formula & symmetry & system & functional & remark & result \\
\hline
InGaZnO$_4$ in the amorphous phase & - & In atom (bonded to 6 O; 2.68 Å from the defect) at interstitial H (charge +1; as a hydroxyl; nearest metals Zn at 2.3 Å, Zn at 2.4 Å, Zn at 2.5 Å, In at 2.5 Å and In at 2.7 Å) & LAK on r²SCAN geometries & such values missed their lab check, which had only other elements; a learned potential made the glass & ¹¹⁵In C_Q -171 MHz \\
dissociation of adsorbed Al(N(CH$_3$)$_2$)3Br into adsorbed Al(N(CH$_3$)$_2$)3 and Br on Al-terminated Al$_3$Ta(110) & - & - & harmonic transition-state theory on rev-vdW-DF2 & this method missed its lab check on barriers & log10 of the forward rate coefficient in s⁻¹ at 200 °C 6.7; log10 of the forward rate coefficient in s⁻¹ at 300 °C 7.9; log10 of the forward rate coefficient in s⁻¹ at 400 °C 8.8; base-10 logarithm of the per-site reverse rate constant in s⁻¹ at 300 °C and unit coverages 2.7 \\
1,3-dimethylimidazol-2-ylidene adsorbed on Co(0001), with a full layer of H in fcc hollows & - & coverage 1.19 per nm², intact & r²SCAN+rVV10 & at best metastable, as a reacted form is lower in r2SCAN+rVV10; a bond of the surface opens & energy cost of deforming the surface to its adsorbed geometry 1.06 eV; distortion energy of the adsorbate, E$_{dist}$,ads 0.15 eV; interaction energy of the deformed adsorbate and surface -2.21 eV; non-local dispersion part of the adsorption energy -0.45 eV \\
NiSi$_2$ & Fm-3m, No. 225 & freestanding 1.14-nm-thick (110)-oriented thin film, 6 ML, T = 300 K, I ∥ [1-10] & PBEsol on rescaled r²SCAN geometries & not checked against measurements & ballistic conductance per unit width 5.62 G₀/nm; specific ballistic conductance G$_b$/A 0.381 ×10¹⁵ S/m²; (G$_{bal}$/A)/(G$_{bal}$/A)_bulk 0.652; ratio of electrical conductivity to that of the bulk for a common constant relaxation time 0.595 \\
reaction BOCH(CH2N(CH3)2)(CH3)* → dmap* + B* on Ni(111) & - & dmap: 1-dimethylamino-2-propoxide & RPBE//rev-vdW-DF2 & - & activation energy from the adsorbed reactant 2.63 eV \\
an N vacancy near the interface of SiO2 on Si3N4 & - & 6.2 Å into the amorphous Si3N4 from interface 2, at a site bonded to 3 Si & TASK & one site in one model; a metastable level in HSE06; the same calculation in HSE06 missed its lab check & ε(-1/-2) − E$_{VBM}$, a-Si$_3$N$_4$ 2.74 eV; ε(-2/-3) − E$_{VBM}$, a-Si$_3$N$_4$ 2.88 eV \\
reaction Ti(CH3CH(CH2)CH3)(CH3)Cl2* → Ti(CH3C(CH2)CH3)(CH3)Cl2* + H* on Al-terminated γ-TiAl(110) & - & - & RPBE//rev-vdW-DF2 & further bonds break past the saddle & activation energy from the adsorbed reactant 0.90 eV \\
AuYGe & P6$_3$mc, No. 186 & geometry optimized at the r²SCAN level & PBEsol + Boltzmann transport with a constant relaxation time & the same calculation in r2SCAN missed its lab check on Hall coefficients for a constant mean free path; the mean Hall coefficient's sign depends on the scattering that is assumed; so anisotropic that a polycrystal's value can lie far from the mean & weak-field ordinary Hall coefficient at 295 K with the magnetic field along the a axis 106 ×10⁻¹⁰ m³/C; low-field ordinary R$_H$ (295 K, H ∥ c) 113 ×10⁻¹⁰ m³/C; direction-averaged ordinary low-field Hall coefficient R$_H$ at 295 K (negative for electrons) 108 ×10⁻¹⁰ m³/C \\
gaseous S(OH)⁺ & - & cation of: hydroxosulfur & ωB97M-V//ωB97X-D3(BJ) & - & 2S+1 (ground state) 3 \\
self-standing CeO$_2$(110) film of 4 cationic layers derived from the bulk Fm-3m fluorite structure & - & clean surface & r²SCAN+rVV10 & not checked against measurements & mean cation–anion bond length in cation layer 1 (numbered from the surface, average of the two faces) 2.270 angstrom; mean cation–anion bond length in cation layer 2 (numbered from the surface, average of the two faces) 2.345 angstrom \\
WSi$_2$ & I4/mmm, No. 139 & C11b, uniaxial strain ⊥ (100), transverse lattice vectors fixed & RPBE & past the first instability in r2SCAN & Cauchy stress at 18% tensile strain 39.6 GPa; Cauchy stress at 21% tensile strain 40.0 GPa; Cauchy stress at 24% tensile strain 39.8 GPa; Cauchy stress at 27% tensile strain 39.2 GPa \\
oxygen-deficient antipolar Pbca ZrO$_2$ with cation fractions of 3.12% Ga and 3.12% Sc compensated by vacancies at 1.56% of the oxygen positions & - & zero pressure, one Zr$_{30}$GaScO$_{63}$ SQS & HSE06 on r²SCAN+rVV10 geometries & not checked against measurements & ΔE vs. Pca2_1 -1.0 meV per formula unit \\